[optPBE-vdW] EuPt (Cmcm): magnetization M = 3.42 μB/atom
[r2SCAN+rVV10] Co2Ag3Al3 (P4/mmm), pressurized to 5 GPa: magnetization M = 0.24 μB/atom
[GAM] MoRu4Ge3 (I4/mmm): magnetization M = 0.22 μB/atom
[HSE] Sc3Co2Zn (P4/mmm), spins alternating (110) planes: magnetization M = 0.00 μB/atom
[GGA-PBEsol] W2Ir3Co3 (P-6m2): magnetization M = 0.17 μB/atom
[LDA+U] FeNiMn2O6 (R3), at the lattice parameters of FeNiTi2O6: magnetization M = 1.21 μB/atom
[optB88-vdW] BiFeO3 (P4mm), +3% uniaxial deformation along [100], cell otherwise fixed: magnetization M = 0.00 μB/atom [measured: BiFeO3 (perovskite): saturation moment per atom = 0.01 μB (in a saturating field, 5 K, weak ferromagnetism of canted antiferromagnet, epitaxial film, SQUID magnetometry)]
[TM] Pd3Ni5 (Cmmm): magnetization M = 0.58 μB/atom
[SOGGA11] Co2NiIr2Al5 (P1), Cm ordering: magnetization M = 0.09 μB/atom
[MS0] Sr2FeTaO6 (Fm-3m): magnetization M = 0.50 μB/atom
[GGA-PBEsol] MnNi6 (C2/m), on the lattice of MnFe6: magnetization M = 0.73 μB/atom
[r²SCAN] La2MnAlO6 (R-3): magnetization M = 0.40 μB/atom
[optPBE-vdW] Mo3Pt3Co2 (Pmm2), at the lattice parameters of Mo3Ru3Co2: magnetization M = 0.30 μB/atom
[AM05] LaCoRhPt3 (Imma) (remark: not the ground state): magnetization M = 0.28 μB/atom
[GGA-PBEsol] CaMn2As2 (P-3m1) (remark: not the ground state): magnetization M = 0.87 μB/atom
[TPSS] TiCo3 (Fm-3m): magnetization M = 1.03 μB/atom
[rVV10] CoNi3Al4 (P4/mmm): magnetization M = 0.10 μB/atom
[r²SCAN] CrC2 (P6/mmm) (remark: not the ground state): magnetization M = 0.80 μB/atom
[HSE] MnPSe4 (C2/m): magnetization M = 0.46 μB/atom
[LDA (VWN)] FeCoIn (I4mm): magnetization M = 1.27 μB/atom
[SOGGA11] CrP (I4_1md), at the lattice parameters of VP: magnetization M = 0.26 μB/atom
[HSE] Cs2RbRuF6 (I4/m): magnetization M = 0.10 μB/atom
[PBEsol+SOC] CrRh2Pb (I4/mmm), +1% (001) biaxial strain: magnetization M = 0.00 μB/atom
[r²SCAN] L21 Ni2FeAl: magnetization M = 0.96 μB/atom
[PBEsol+SOC] Sc4TiAsTe2 (P2/m) (remark: not the ground state): magnetization M = 0.37 μB/atom
[rVV10] C4H12Br4FeP (F-43m), +1% (001) biaxial strain: magnetization M = 0.23 μB/atom
[PBEsol+SOC] Ru2FeAl (Fm-3m), -1.6% (110) biaxial strain (remark: not the ground state): magnetization M = 0.74 μB/atom
[r²SCAN] Co7Ga3 (C2/m): magnetization M = 1.00 μB/atom
[optPBE-vdW] IrF4 (Fdd2): magnetization M = 0.20 μB/atom
[rev-vdW-DF2] Mo2IrCo5 (Amm2): magnetization M = 0.20 μB/atom
[rMS-RPBEl] BaCo2Si (P6_3/mmc), -3.6% (0001) biaxial strain: magnetization M = 0.55 μB/atom
[GAM] Ca2V2S3O3 (Fmm2) (remark: not the ground state): magnetization M = 0.20 μB/atom